DFT results

PBEsol+DMFT predicts that rhombohedral bismuth ferrite (R3c, #161) has a largest long-lived d-shell local moment in the paramagnetic state of 4.685 μ_B and a maximum equal-time d-shell moment of 4.713 μ_B.

PBEsol+DMFT gives titanium monofluoride (TiF) (R-3m, #166) a largest long-lived d-shell local moment in the paramagnetic state of 0.062 μ_B, a maximum equal-time d-shell moment of 1.552 μ_B and a ratio of the quasiparticle effective mass to the band mass of 1.248.